Task: estimate the the study of adsorption in the RPA (on RPBE's orbitals and structures) result for the (011) surface of SrPd6Cu6 in Immm.
Answer: ΔE_RPA(top − best non-top site) for CO 0.30 eV

Q: What does the study of adsorption in the RPA (on RPBE's orbitals and structures) give for the (011) face of MnP-type IrSi in No. 62?
A: The ΔE_RPA(top − best non-top site) for CO is -0.26 eV.

Task: estimate the the study of adsorption in the RPA (on RPBE's orbitals and structures) result for the (110) face of ScNi in No. 221.
Answer: ΔE_RPA(top − best non-top site) for CO 0.44 eV and energy of on-top H relative to its most favourable other adsorption site in the random phase approximation 0.54 eV

Q: What does the study of adsorption in the RPA (on RPBE's orbitals and structures) give for the (111) surface of CoAl2 in Fd-3m?
A: The ΔE_RPA(top − best non-top site) for CO is 0.23 eV.

Q: What does the study of adsorption in the RPA (on RPBE's orbitals and structures) give for the (0001) surface of rhombohedral Al4C3 in R-3m (sites: 2)?
A: The ΔE_RPA(top − best non-top site) for CO is -0.26 eV.

Q: What does the study of adsorption in the RPA (on RPBE's orbitals and structures) give for the (111) face of L12 ScIr₃ in No. 221?
A: The ΔE_RPA(top − best non-top site) for CO is 0.13 eV.

Q: What does the study of adsorption in the RPA (on RPBE's orbitals and structures) give for the (100) face of Ru₂Be₂Al in No. 127?
A: The ΔE_RPA(top − best non-top site) for CO is -0.32 eV.

Q: What does the study of adsorption in the RPA (on RPBE's orbitals and structures) give for the (0001) face of Ta₂GeC in No. 194?
A: The ΔE_RPA(top − best non-top site) for CO is 0.33 eV.

Task: estimate the the study of adsorption in the RPA (on RPBE's orbitals and structures) result for the (111) face of Cu3Au-type Ag₃Au.
Answer: ΔE_RPA(top − best non-top site) for CO -0.03 eV

Task: estimate the the study of adsorption in the RPA (on RPBE's orbitals and structures) result for the (10-11) surface of BaAg3Cd2 in P6/mmm.
Answer: ΔE_RPA(top − best non-top site) for CO -0.12 eV

Q: What does the study of adsorption in the RPA (on RPBE's orbitals and structures) give for the (111) face of Pt₂HfSi in No. 63 (sites: 2)?
A: The ΔE_RPA(top − best non-top site) for CO is -0.07 eV.

Q: What does the study of adsorption in the RPA (on RPBE's orbitals and structures) give for the (100) surface of Mo3Ir5 in Amm2?
A: The ΔE_RPA(top − best non-top site) for CO is -0.18 eV.

Q: What does the study of adsorption in the RPA (on RPBE's orbitals and structures) give for the (001) face of W₂Mo in No. 69?
A: The ΔE_RPA(top − best non-top site) for CO is 0.11 eV.